First-principles data

fcc Y in Fm-3m
functional: r2SCAN
density of states within about 0.2 eV of the Fermi level: 1.687 states/eV per atom
mean Fermi velocity: 3.295 10⁵ m/s
shear modulus (Hill average): 17.72 GPa
Young's modulus (Hill average): 45.99 GPa
elastic constant C11: 49.99 GPa
elastic constant C12: 31.73 GPa
measured: Y (hcp, P63/mmc): Young's modulus 63.5 GPa (298 K); Y (hexagonal, P63/mmc): shear modulus 25.6 GPa